DFT results

Calculations on the etch step (*N)3Si(NH2) + HF(g) + NH3(g) → (*N)3SiF + NH3(g) + NH3(g) (HF replacing NH2, with NH3 as the proton's relay) on NH2/NH-terminated a-Si3N4 (4.3 NH2 nm⁻², 4.3 NH nm⁻²) (reaction site: Si, initial bonds to N: 1.72, 1.75, 1.77 and 1.77 Å, bond broken: 1.72 Å, cell area: 1.16 nm²) with rev-vdW-DF2//r2SCAN+rVV10 (remark: r2SCAN+rVV10 missed its lab check on barriers; its edge-sharing tetrahedra may be unusually reactive; one patch of a glass that a learned potential made; one site of one small amorphous model; the barrier may be largely the molecule's release from another site; the surface is metastable, as it has a lower form) yield an activation barrier (from the adsorbed state) of 1.34 eV.
With r2SCAN+rVV10//rev-vdW-DF2, we obtain for the reaction HI* → H* + I* on Ru(0001) precovered with 1.9 (MeCp) per nm² (lateral cell area: 1.59 nm²) (remark: not checked against measurements) a reaction energy (each species adsorbed separately) of -2.66 eV.
With HSE06, we obtain for the scandium-vacancy pair (Sc_Hf–V_O) in orthorhombic HfO2 (hafnium dioxide) in Pca21 (charge +2, spin 1/2, on the O site with 3 Hf at a mean 2.10 Å, about C1 symmetry, nucleus: O with 3 Hf at 2.03 to 2.26 Å, 2.54 Å from the atom with the most spin) (remark: the electron may be partly the host's own) a principal ¹⁷O hyperfine value (smallest in size) of 1.40 MHz, a principal ¹⁷O hyperfine value (middle in size) of 1.76 MHz, a principal ¹⁷O hyperfine value (largest in size) of -53.9 MHz and a core-polarization part of the isotropic ¹⁷O hyperfine coupling of 15.7 MHz.
Calculations on Nb on Ru's site in Ru2Al3 in I4/mmm with RPBE on r2SCAN geometries (remark: not checked against measurements) yield a solution energy (against bulk Nb and bulk Ru) of 1.66 eV.
Calculations on the V-decorated Mo(110)–bcc Ta(110) coincidence interface (1 solute per 0.63 nm², 9:8 surface unit cell match, twist angle 19.5°, Ta strain 1.1% and 1.1%) with PBEsol (remark: not checked against measurements; an idealized interface, with no sites tried inside the Ta; an atom of the conductor has entered the other material) yield a segregation energy from a substitutional site in bulk Mo (negative if bound) (most stable site) of 0.05 eV.
With optB88-vdW//rev-vdW-DF2, we obtain for CF3C(O)O adsorbed on Rh(100) (remark: the same calculation in rev-vdW-DF2 missed its lab check) a formation energy (against H2O(g), CH4(g), HF(g) and H2(g)) of 3.40 eV.
With LAK on r2SCAN geometries, we obtain for an O atom (bonded to 3 In; 3.24 Å from the defect) at an O vacancy (charge +2; the missing O was bonded to 4 In; nearest metals In at 2.5 Å, In at 2.5 Å, In at 2.5 Å, In at 2.7 Å and In at 3.5 Å) in amorphous In2O3 (a-In2O3) (remark: such values missed their lab check; a learned potential made the glass) a quadrupole coupling C_Q of ¹⁷O of 4.75 MHz.
Calculations on antipolar orthorhombic (Pbca) HfO2 with Y on 6.25% of the cation sites and W on 3.12% of the cation sites (stress-free, one quasi-random Hf29Y2WO64 cell) with r2SCAN+rVV10 (remark: not checked against measurements) yield an energy relative to the polar Pca21 phase of -19.7 meV per formula unit.
With r2SCAN+rVV10, we obtain for a C atom (in C5HCuF6O2; bonded to H and 2 C) of the adsorbed product of the step O-H* + Cu(hfac)2 → O-Cu(hfac)* + Hhfac on α-cristobalite SiO2(101) surface with 4.9 single silanol groups per nm² (θ = 0.61 nm⁻²) (remark: the product may have lower forms) a bond length C-H of 1.08 Å, a bond length C-C of 1.39 Å and a height above the adsorbate-free surface's top heavy atom of 2.9 Å.
Calculations on SiH3CH3(ads) → CH3(ads) + SiH3(ads) on TaSi2(10-12) (Si termination, Br precoverage 7.9 nm⁻²) (lateral cell area: 1.53 nm²) with RPBE//rev-vdW-DF2 (remark: not checked against measurements; the surface itself rearranges; an adsorbed state may be short-lived; the layer has a lower arrangement that the search missed; may include a further rebuilding of the surface) yield a reaction energy (each species adsorbed separately) of 2.63 eV.
With HSE06-D3(BJ)//r2SCAN+rVV10, we obtain for the etch step HBr(g) → Br (on 1 Al) + H (on 1 O) (HBr splitting its H-Br bond, starting over Al and O) on hydroxylated α-Al2O3(1-102), with 4.1 terminal OH and 4.1 bridging OH per nm² (1.22 nm² cell) a theoretical gap of the thin slab with its surface states (before the step) of 6.15 eV, a highest occupied level of the slab (before the step, relative to vacuum) of -7.38 eV, a lowest unoccupied level of the slab (before the step, relative to vacuum) of -1.23 eV and a theoretical gap of the thin slab with its surface states (with the products adsorbed) of 5.54 eV.
Calculations on an ordered alloy formed by replacing 1 out of every 8 In atoms with Mn in InP (indium(III) phosphide) in F-43m (charge-neutral In7MnP8 cell with F-43m symmetry, under [111] uniaxial tensile stress, remaining stresses zero) with r2SCAN yield a magnetic moment (per 16-atom cell, at 12.5% tensile strain) of 4.11 μB, a magnetic moment (per 16-atom cell, at 15% tensile strain) of 4.14 μB, a magnetic moment (per 16-atom cell, at 17.5% tensile strain) of 4.16 μB, a magnetic moment (per 16-atom cell, at 20% tensile strain) of 4.17 μB and a magnetic moment (per 16-atom cell, at 22.5% tensile strain) of 4.26 μB.